Computed values

When P on Ga's site in zinc-blende GaP [F-43m] (charge -1, spin 1/2, about C3v symmetry, nucleus: P with 3 Ga at 2.32 Å, 3.2 Å from the atom with the most spin) is calculated with r2SCAN on HSE06 geometries (remark: the isotropic part lacks core polarization), the A_iso(³¹P) is 41.0 MHz and the ³¹P dipolar HFC A_dip (A∥ = A_iso + 2A_dip) is 5.16 MHz.